In experiments on AlPO4 (phase not stated), the optical gap is 8.1 eV. Within HSE06, berlinite (aluminum phosphate) (P3121) is found to have a calculated bandgap of 7.73 eV.

Within PBE, LiCu3HfSe4 (P-43m) is found to have a total magnetic moment per atom of 0.00 μB/atom.

Within r2SCAN, MgAuGa (P4/nmm) is found to have an E_form of -0.36 eV/atom.

Within r2SCAN+rVV10, Sr2Cu3O5 (Cmmm) is found to have an E_form of -1.72 eV/atom.

Rb2NiFeO4 (Pc) was studied in r2SCAN+U, where its density equals 4.33 g/cm³.

(Cl2O2)(BrCl)2 (C2) was studied in r2SCAN+D3, where its total magnetic moment per atom equals 0.00 μB/atom.

Within HSE06, Bi4Te2O9Br2 (P4mm) is found to have a calculated Eg^dir of 3.42 eV.

Within r2SCAN, GdPdGe2 (Cmcm) is found to have a largest atomic magnetic moment of 7.12 μ_B, a magnetic polarization J of 0.00 T, an absolute value of the spin polarization at EF of 0.0 % and an energy of the lowest non-ferromagnetic order relative to the ferromagnetic state of -12 meV per magnetic atom.

RhRu(PO4)2 (C2/m) was studied in r2SCAN (remark: the magnetic order is undecided), where its largest atomic magnetic moment equals 0.61 μ_B, its magnetic polarization J equals 0.09 T and its energy of the lowest non-ferromagnetic order relative to the ferromagnetic state equals 0.0 meV per magnetic atom.

Within HSE06, Na7O2I3 (I4/mmm) is found to have a calculated Eg^dir of 3.56 eV.

Th(AsO4)Cl (C2/c) was studied in r2SCAN, where its total magnetic moment per atom equals 0.00 μB/atom.

Cs2CuBi (Cmcm) was studied in r2SCAN+rVV10, where its density equals 5.48 g/cm³ and its cohesive energy Ec equals 2.38 eV/atom.

Tc2OsC (P-3m1) was studied in r2SCAN, where its density equals 13.83 g/cm³, its cohesive energy Ec equals 7.12 eV/atom and its DOS(EF) equals 0.426 per eV per atom.

KBiCrOsO6 (R3) was studied in r2SCAN+U, where its density equals 8.08 g/cm³ and its formation energy ΔEcp relative to the most competing phases equals 72 meV atom⁻¹.

Within r2SCAN, CaCu2Sn2 (P4/nmm) is found to have an average volume per atom of 21.0 Å3/atom.

Nb9O18I10 (C2/m) was studied in a learned potential, harmonic, on a structure that the potential relaxed and DFT didn't, where its minimum optical mode frequency at Γ from a machine-learning force field (MLFF, imaginary modes negative) equals 16 cm⁻¹, its ML-potential frequency of the top Gamma-point phonon excluding the LO shift equals 808 cm⁻¹, its lowest vibrational wavenumber among modes that double the unit cell (machine-learned force field, negative when imaginary) equals -2 cm⁻¹ and its maximum phonon frequency (machine-learning potential) equals 971 cm⁻¹.

CaLu2O2F4 (P-3m1) was studied in r2SCAN+U ΔSCF, scaled to measurement, where its est. lowest Eu(II) 4f-to-5d transition energy in absorption equals 2.98 eV.

Ba2RuO3(BO3) (P4bm) was studied in r2SCAN, where its calculated Eg^dir equals 0.57 eV.

In experiments on GeS (Pnma), the density is 4.2 g/cm³ (orthorhombic, B16 type) and the cohesive energy is 715 kJ/mol (heats of formation). orthorhombic germanium monosulfide (Pnma) was studied in r2SCAN+rVV10, where its density equals 4.12 g/cm³, its formation energy ΔEcp relative to the most competing phases equals 20 meV atom⁻¹ and its cohesive energy Ec equals 3.85 eV/atom.

Within r2SCAN, EuOs3Si3 (I4/mmm) is found to have a largest atomic magnetic moment of 6.62 μ_B, a magnetic polarization J of 0.68 T, an absolute value of the spin polarization at EF of 36 % and an energy of the lowest non-ferromagnetic order relative to the ferromagnetic state of 19 meV per magnetic atom.

Within HSE06, RaCd2As2 (P63/mmc) is found to have an average volume per atom of 28.7 Å3/atom.

Within PBE, ordered LiGa0.4Al0.6S2 (C2) is found to have an average volume per atom of 20.2 Å3/atom.

Within r2SCAN, Mg2Ni3AlO8 (R3m) is found to have an average volume per atom of 9.7 Å3/atom.

Within r2SCAN, Li2Pd5F12 (R-3) is found to have an E_form of -1.74 eV/atom.